Within PBEsol, a (100) slab of tetragonal SrCu₂As₂ (strontium copper arsenide) in I4/mmm, No. 139 (6.2 Å film) is found to have a density of states within about 0.2 eV of the Fermi energy of 0.392 states/eV per atom.